Q: What does r²SCAN+rVV10 give for Cu2VS2 (P-3m1)?
A: The V/N is 14.7 A^3/atom.

Task: estimate the r²SCAN result for Y2Fe14Co3 (R-3m).
Answer: modulus of elasticity in shear 67 GPa and elastic modulus 175 GPa

Q: What does r²SCAN+rVV10 give for GeAs2Se5 (P21/c)?
A: The calculated density is 4.67 g/cm^3, the energy above the lowest-energy combination of other phases is 6 meV/atom and the cohesive energy is 3.15 eV/atom.

Q: What does r²SCAN give for Co3Ge (P4/mmm)?
A: The B_0 is 191 GPa.

Q: What does r²SCAN give for rutile-type ZrO2?
A: The modulus of elasticity in shear is 99 GPa and the elastic modulus is 257 GPa.
Experimentally, ZrO2 (monoclinic, P21/c) has a shear modulus of 96 GPa (polycrystal, 298 K). Experimentally, ZrO2 (phase not stated) has a Young's modulus of 210 GPa (ceramic).

Task: estimate the r²SCAN result for TiRu3B2 (C2/m).
Answer: calculated E_g 0.00 eV

Task: estimate the r²SCAN result for Ba2NdTi3H3O6 (P63/mmc) (remark: 4f moments left out).
Answer: largest atom-resolved magnetic moment 0.50 μ_B, spontaneous magnetization 0.00 T, magnitude of the spin polarisation of the Fermi-level density of states 0.00 % and energy of the lowest non-ferromagnetic order relative to the ferromagnetic state -13 meV per magnetic atom

Task: estimate the r²SCAN result for a (111)-oriented surface of Ce3HfO8 (Pm-3m).
Answer: surface energy per unit area 0.83 J m-2

Task: estimate the r²SCAN+rVV10 result for Cu2NiWS5 (P3) (remark: the magnetic order is undecided).
Answer: magnitude of the spin polarisation of the Fermi-level density of states 41 %

Q: What does r²SCAN give for Na2NiBr4 (Pbam)?
A: The modulus of elasticity in shear is 12 GPa and the elastic modulus is 32 GPa.

Task: estimate the r²SCAN result for Y6B (Pmma).
Answer: calculated density 4.42 g/cm^3, energy above the lowest-energy combination of other phases 21 meV/atom, cohesive energy 4.53 eV/atom and density of states at the Fermi energy 0.76 per eV per atom

Q: What does r²SCAN+rVV10 give for Co3TiS5 (P-3m1)?
A: The ΔH_f is -0.83 eV/atom.

Task: estimate the HSE06 result for BeV2O6 (C2).
Answer: ΔH_f -2.50 eV/atom

Q: What does r²SCAN give for TaIrSi (Pnma)?
A: The ΔH_f is -0.88 eV/atom.

Task: estimate the r²SCAN result for FeCoAg2 (I4/mmm) (remark: the magnetic order is undecided).
Answer: total magnetic moment per atom 1.26 μB per atom

Q: What does r²SCAN+DMFT at 600 K with a fixed double counting, paramagnetic give for MnCoGa (P-3m1) (double counting: fixed, kelvin: 600)?
A: The DMFT spectral gap in the paramagnetic state is 0.0 eV, the max. long-lived local moment m_z (DMFT, PM phase) is 3.30 μ_B and the largest equal-time local moment along one axis in DMFT is 3.51 μ_B.

Q: What does B3LYP give for BaSrTi2O6 (P4/mmm)?
A: The ΔH_f is -3.39 eV/atom.

Task: estimate the r²SCAN+U result for MnAuF3 (P21/c) (remark: the magnetic order is undecided).
Answer: largest atom-resolved magnetic moment 3.79 μ_B, spontaneous magnetization 0.71 T, magnitude of the spin polarisation of the Fermi-level density of states 31 % and energy of the lowest non-ferromagnetic order relative to the ferromagnetic state 0.0 meV per magnetic atom

Task: estimate the r²SCAN+U result for Fe2MoO6 (P42/mnm).
Answer: largest atom-resolved magnetic moment 3.96 μ_B, spontaneous magnetization 0.00 T and energy of the lowest non-ferromagnetic order relative to the ferromagnetic state -100 meV per magnetic atom

Task: estimate the r²SCAN result for V2AgAl (P4/nmm).
Answer: V/N 14.9 A^3/atom

Task: estimate the r²SCAN result for W3C2 (Pnma).
Answer: ΔH_f 0.06 eV/atom

Task: estimate the r²SCAN+rVV10 result for ZnIn2SnO6 (Ibca).
Answer: calculated density 6.90 g/cm^3, energy above the lowest-energy combination of other phases 27 meV/atom and cohesive energy 4.60 eV/atom

Task: estimate the r²SCAN+rVV10 result for Mo3S7 (P1).
Answer: V/N 20.0 A^3/atom

Q: What does r²SCAN give for BaSnSb2S6 (P21/m)?
A: The calculated density is 4.68 g/cm^3, the energy above the lowest-energy combination of other phases is 79 meV/atom and the cohesive energy is 3.58 eV/atom.